First-principles data

Crystal, Symmetry, Functional, Result
YCo4Al, P-6m2, r2SCAN, mean Bader charge (Y) 1.64 e; mean Bader charge (Co) -0.78 e; mean Bader charge (Al) 1.47 e
LaAuIn₂, No. 139, r2SCAN, mean Bader charge (La) 1.43 e; mean Bader charge (Au) -1.01 e; mean Bader charge (In) -0.21 e
V₄Ru₅Ge, No. 123, r2SCAN, mean Bader charge (V) 1.13 e; mean Bader charge (Ru) -0.96 e; mean Bader charge (Ge) 0.30 e
Ba₄P₂I, No. 166, r2SCAN+rVV10, mean Bader charge (Ba) 1.16 e; mean Bader charge (P) -1.91 e; mean Bader charge (I) -0.82 e
Ta4InAlC2, P-6m2, r2SCAN, mean Bader charge (Ta) 1.14 e; mean Bader charge (In) -0.44 e; mean Bader charge (Al) -0.13 e; mean Bader charge (C) -2.00 e
ScBe5, P6/mmm, r2SCAN, mean Bader charge (Sc) 1.51 e; mean Bader charge (Be) -0.30 e
Ga₄As₃N, No. 215, r2SCAN, mean Bader charge (Ga) 0.98 e; mean Bader charge (As) -0.81 e; mean Bader charge (N) -1.48 e
Cr₂FeIr₈, No. 12, r2SCAN, mean Bader charge (Cr) 1.04 e; mean Bader charge (Fe) 0.84 e; mean Bader charge (Ir) -0.37 e
CuMg₃₀NiO₃₂, No. 123, r2SCAN+U, mean Bader charge (Cu) 1.18 e; mean Bader charge (Mg) 1.74 e; mean Bader charge (Ni) 1.25 e; mean Bader charge (O) -1.71 e
Co₅Ga₂As, No. 55, r2SCAN, mean Bader charge (Co) -0.07 e; mean Bader charge (Ga) 0.33 e; mean Bader charge (As) -0.31 e
Ti₅WC₆, No. 12, r2SCAN, mean Bader charge (Ti) 1.78 e; mean Bader charge (W) 1.82 e; mean Bader charge (C) -1.79 e
C₂H₇N₇O₃, No. 43, r2SCAN+rVV10, mean Bader charge (C) 1.03 e; mean Bader charge (H) 0.33 e; mean Bader charge (O) -0.58 e; mean Bader charge (N) -0.38 e
Ta₂Nb₄C₃P₃, No. 15, r2SCAN, mean Bader charge (Ta) 1.72 e; mean Bader charge (Nb) 1.54 e; mean Bader charge (C) -1.90 e; mean Bader charge (P) -1.30 e
Cu₂TeSeS₂, No. 36, r2SCAN, mean Bader charge (Cu) 0.54 e; mean Bader charge (Te) 0.87 e; mean Bader charge (Se) -0.53 e; mean Bader charge (S) -0.71 e
ScMg₂Au₈, No. 12, r2SCAN, mean Bader charge (Sc) 1.72 e; mean Bader charge (Mg) 1.64 e; mean Bader charge (Au) -0.62 e
Ti4C2As, Cmcm, r2SCAN, mean Bader charge (Ti) 1.44 e; mean Bader charge (C) -2.07 e; mean Bader charge (As) -1.65 e